With PET-OMat-S (machine-learned potential), we obtain for CSiW₂ in R3̄m an energy of formation of 0.10 eV per atom.

With PBE+U, we obtain for Cr4V2O13 in Fmmm an energy of formation of -1.98 eV per atom.

With r²SCAN, we obtain for CoPtNi₂Si₄ (cobalt platinum nickel silicide) in Pm an energy of formation of -0.54 eV per atom.

With r²SCAN, we obtain for the Mn-Co compound MnCo₃ in P6̄m2 (remark: doubtful: it includes the strain energy of another functional's geometry) an energy of formation of 0.12 eV per atom.

Calculations on Sc2AlGaSb4 in P4/mmm with PET-MAD-S 1.6 (machine-learned potential) yield an energy of formation of -0.46 eV per atom.

Calculations on Na₂AgInP₂ (sodium silver indium phosphide) in P4̄m2 with MS2 yield an energy of formation of -0.27 eV per atom.

Calculations on Sr2TiZrO6 in P4/mmm with GGA-PBEsol yield an energy of formation of -3.27 eV per atom.

Calculations on Mg₂Fe₉ZnO₁₆ (magnesium iron zinc oxide) in C222 with PBE+U yield an energy of formation of -1.91 eV per atom.